Calculated properties

Task: estimate the r2SCAN meta-GGA result for ordered YGe₀.₂₅Si₀.₇₅ (Pmm2, no. 25).
Answer: 4d-projected electron count per Y site in the occupied bands 2.2, barycentre of the filled part of the Y 4d band referenced to the Fermi energy -2.13 eV, 4s-projected electron count per Ge site in the occupied bands 1.3, barycentre of the filled part of the Ge 4s band referenced to the Fermi energy -9.02 eV, 4p-projected electron count per Ge site in the occupied bands 3.0 and barycentre of the filled part of the Ge 4p band referenced to the Fermi energy -3.01 eV